Calculated properties

| Crystal | Symmetry | System | Functional | Remark | Result |
|---|---|---|---|---|---|
| orthorhombic Zn₃BeSeTe₃ | Amm2 | - | DFT-PBEsol | doubtful | static dielectric constant ε_0 10.6 |
| cubic Ir₃Ru | Pm-3m | lattice parameters set to FeIr₃ values | DFT-PBEsol | - | average DOS within approximately ±0.2 eV of the Fermi level 0.863 states/eV per atom; VRH shear modulus G 300.0 GPa; polycrystalline Young's modulus (Hill) 748.1 GPa; single-crystal elastic constant C11 796.8 GPa; single-crystal elastic constant C12 339.9 GPa; single-crystal elastic constant C44 360.1 GPa |
| rhombohedral CBrAs | R3m | -0.5% (0001) biaxial strain | HSE06+D3 | - | calculated band gap 3.97 eV |
| C12H6N2O2S2 | P21/c | at 4 GPa | rev-vdW-DF2 | - | effective mass of electrons 1.90 m0 |
| rhombohedral Pb₄Mg₃S₇ | R-3m | - | DFT (r2SCAN) | - | calculated minimum direct band gap 1.262 eV |
| orthorhombic CrCl₂ | Cmc2₁ | - | rVV10 | not the ground state | VRH shear modulus G 10.64 GPa; polycrystalline Young's modulus (Hill) 27.56 GPa; Poisson's ratio (Voigt–Reuss–Hill average) 0.295 |
| hexagonal LuHI₂ | P6₃/mmc | - | r²SCAN+D3(BJ) | - | direction-averaged hole mass m_h (harmonic mean) 1.303 m0 |
| tetragonal PbSr₄O₅ | I4/mmm | - | LAK | - | effective mass of electrons 0.25 m0 |
| monoclinic Mo₃TaSSe₇ | Pm | - | r²SCAN+rVV10 | - | average DOS within approximately ±0.4 eV of the Fermi level 0.288 states/eV per atom |
| Cr3Si-type NiV₃ | - | +1.2% (001) biaxial strain | MEAM (force field) | - | cell volume per atom 13.3 Å³/atom |
| monoclinic ordered AlTa₀.₅Nb₀.₅O₄ | P2 | - | hybrid DFT (HSE06) | - | calculated minimum direct band gap 5.129 eV; median optical transition energy 10.26 eV |
| Ca2MnS3 | C2/m | at 4 GPa | DFT-PBEsol | - | lattice constant a 6.597 angstrom; unit-cell parameter b 3.790 angstrom; lattice parameter c 9.184 angstrom; calculated density 3.345 g cm⁻³; nearest-neighbor distance averaged over all atoms 2.642 angstrom; shortest Ca–neighbor distance in the first coordination shell 2.734 angstrom |